DFT results

Q: What does r2SCAN give for monoclinic NbB3 (C2/c)?
A: The volumetric mass density is 6.01 g/cc, the energy above the convex hull of competing phases is 95 meV per atom, the crystal binding energy relative to isolated atoms is 6.74 eV/atom and the Fermi-level density of states is 0.22 per eV per atom.